First-principles data

At the DFT-r2SCAN level, the V_{C}-B_{C} complex in 4H-SiC (space group P6_3mc, no. 186) (minimum-energy configuration at every charge state) (remark: not checked against measurements) shows a lowest eigenvalue of the elastic dipole tensor in charge state 0 (positive for lattice expansion) of -2.4 eV, an intermediate eigenvalue of the elastic dipole tensor in charge state 0 (positive for lattice expansion) of 3.1 eV and a highest principal component of the elastic dipole tensor, P_max (charge state 0, positive for expansion of the host) of 14.8 eV. According to DFT-r2SCAN, Hg on Ga's site in beta-Ga2O3 (space group C2/m) (in its lowest form at each charge) (remark: the supercell may bias an open shell's anisotropy; not checked against measurements) has a lowest eigenvalue of the elastic dipole tensor in charge state 0 (positive for lattice expansion) of 10.3 eV, an intermediate eigenvalue of the elastic dipole tensor in charge state 0 (positive for lattice expansion) of 12.1 eV and a highest principal component of the elastic dipole tensor, P_max (charge state 0, positive for expansion of the host) of 17.5 eV. At the DFT-HSE06 level, the F_{O}-C_{O} complex in o-HfO2 (space group Pca2_1, no. 29) (minimum-energy configuration at every charge state) (remark: unreliable, as a carrier is only weakly bound; not checked against measurements) shows a lowest principal value of the defect elastic dipole, q = -3, Fermi energy at the valence-band maximum (expansion positive) of 5.4 eV, a second-largest principal value of the elastic dipole tensor Pij at q = -3 with the Fermi level at the valence band edge (positive sign for expansion) of 19.7 eV and a largest eigenvalue of the defect force-dipole tensor at charge -3, with the Fermi level at the valence band edge (positive when the defect expands the lattice) of 28.4 eV. At the DFT-HSE06 level, interstitial Ir in diamond cubic Si (space group Fd-3m) (in its lowest form at each charge) shows a lowest eigenvalue of the elastic dipole tensor in charge state 0 (positive for lattice expansion) of 5.1 eV, an intermediate eigenvalue of the elastic dipole tensor in charge state 0 (positive for lattice expansion) of 6.2 eV and a highest principal component of the elastic dipole tensor, P_max (charge state 0, positive for expansion of the host) of 10.2 eV. At the DFT-r2SCAN level, a vacancy of O in α-Al2O3 (space group R-3c) (in its lowest form at each charge) (remark: the supercell may bias an open shell's anisotropy; not checked against measurements) shows a lowest principal value of the defect elastic dipole, q = +1, Fermi energy at the valence-band maximum (expansion positive) of -2.4 eV, a second-largest principal value of the elastic dipole tensor Pij at q = +1 with the Fermi level at the valence band edge (positive sign for expansion) of -0.7 eV and a largest eigenvalue of the defect force-dipole tensor at charge +1, with the Fermi level at the valence band edge (positive when the defect expands the lattice) of 6.6 eV. At the DFT-r2SCAN level, the F_{N}-As_{N} complex in Ga1 N1 (minimum-energy configuration at every charge state) (remark: not checked against measurements) shows a lowest eigenvalue of the elastic dipole tensor in charge state 0 (positive for lattice expansion) of 16.5 eV, an intermediate eigenvalue of the elastic dipole tensor in charge state 0 (positive for lattice expansion) of 30.2 eV and a highest principal component of the elastic dipole tensor, P_max (charge state 0, positive for expansion of the host) of 35.7 eV. According to DFT-r2SCAN, the V_{W}-Ge_{W} complex in W (most stable configuration on the diffusion path) (remark: the same calculation in PBEsol missed its lab check) has an algebraically smallest eigenvalue of Pij, the elastic dipole tensor (positive if the crystal expands) of -16.0 eV, a P2, elastic dipole tensor eigenvalue with P1 ≤ P2 ≤ P3 (positive for expansion) of -12.4 eV and a maximum eigenvalue of the elastic dipole tensor Pij (positive = expansive) of -12.4 eV. According to DFT-HSE06, Ta_{Ga} in monoclinic Ga1 In1 O4 Zn1 (space group P2/m, no. 10) (ordered cation distribution, stable (not metastable) configuration for each charge state) (remark: not checked against measurements) has a lowest principal value of the defect elastic dipole, q = +2, Fermi energy at the valence-band maximum (expansion positive) of 6.0 eV, a second-largest principal value of the elastic dipole tensor Pij at q = +2 with the Fermi level at the valence band edge (positive sign for expansion) of 8.9 eV and a largest eigenvalue of the defect force-dipole tensor at charge +2, with the Fermi level at the valence band edge (positive when the defect expands the lattice) of 19.2 eV. According to DFT-HSE06, a vacancy of Sn in rutile SnO2 (space group P42/mnm) (in its lowest form at each charge) (remark: the same atoms are lower as another defect; a doubtful state; the spin is unsure; not checked against measurements) has a lowest eigenvalue of the elastic dipole tensor in charge state 0 (positive for lattice expansion) of -5.4 eV, an intermediate eigenvalue of the elastic dipole tensor in charge state 0 (positive for lattice expansion) of 5.6 eV and a highest principal component of the elastic dipole tensor, P_max (charge state 0, positive for expansion of the host) of 20.0 eV. At the DFT-r2SCAN level, the V_{Ga}-Si_{Ga} complex in Ga1 P1 (most stable configuration on the diffusion path) (remark: not checked against measurements) shows a lowest principal value of the defect elastic dipole, q = -2, Fermi energy at the valence-band maximum (expansion positive) of -9.8 eV, a second-largest principal value of the elastic dipole tensor Pij at q = -2 with the Fermi level at the valence band edge (positive sign for expansion) of -9.2 eV and a largest eigenvalue of the defect force-dipole tensor at charge -2, with the Fermi level at the valence band edge (positive when the defect expands the lattice) of -8.0 eV. According to DD-r2SCAN, Cr on Si's site in α-quartz SiO2 (space group P3221) (in its lowest form at each charge) (remark: the supercell may bias an open shell's anisotropy; not checked against measurements) has a lowest principal value of the defect elastic dipole, q = +1, Fermi energy at the valence-band maximum (expansion positive) of -1.1 eV, a second-largest principal value of the elastic dipole tensor Pij at q = +1 with the Fermi level at the valence band edge (positive sign for expansion) of -0.9 eV and a largest eigenvalue of the defect force-dipole tensor at charge +1, with the Fermi level at the valence band edge (positive when the defect expands the lattice) of 1.0 eV. At the DFT-HSE06 level, Ni_{i} in Al1 N1 (most stable configuration on the diffusion path) (remark: not checked against measurements) shows a lowest eigenvalue of the elastic dipole tensor in charge state 0 (positive for lattice expansion) of 13.2 eV, an intermediate eigenvalue of the elastic dipole tensor in charge state 0 (positive for lattice expansion) of 14.1 eV and a highest principal component of the elastic dipole tensor, P_max (charge state 0, positive for expansion of the host) of 14.1 eV. At the DFT-r2SCAN level, Au_{Si} in β-Si3N4 (space group P6_3/m, no. 176) (minimum-energy configuration at every charge state) (remark: the supercell may bias an open shell's anisotropy; not checked against measurements) shows a lowest principal value of the defect elastic dipole, q = -2, Fermi energy at the valence-band maximum (expansion positive) of 13.9 eV, a second-largest principal value of the elastic dipole tensor Pij at q = -2 with the Fermi level at the valence band edge (positive sign for expansion) of 26.4 eV and a largest eigenvalue of the defect force-dipole tensor at charge -2, with the Fermi level at the valence band edge (positive when the defect expands the lattice) of 30.6 eV. According to DD-r2SCAN, N on O's site next to interstitial H in MgO (space group Fm-3m) (in its lowest form at each charge) (remark: the pair may not be bound; not checked against measurements) has a lowest principal value of the defect elastic dipole, q = -2, Fermi energy at the valence-band maximum (expansion positive) of 17.5 eV, a second-largest principal value of the elastic dipole tensor Pij at q = -2 with the Fermi level at the valence band edge (positive sign for expansion) of 19.7 eV and a largest eigenvalue of the defect force-dipole tensor at charge -2, with the Fermi level at the valence band edge (positive when the defect expands the lattice) of 20.9 eV. According to DFT-PBEsol, interstitial Al in cubic Y2O3 (space group Ia-3) (in the lowest form on its migration path) (remark: not checked against measurements) has a lowest principal value of the defect elastic dipole, q = +3, Fermi energy at the valence-band maximum (expansion positive) of 13.3 eV, a second-largest principal value of the elastic dipole tensor Pij at q = +3 with the Fermi level at the valence band edge (positive sign for expansion) of 14.6 eV and a largest eigenvalue of the defect force-dipole tensor at charge +3, with the Fermi level at the valence band edge (positive when the defect expands the lattice) of 17.3 eV.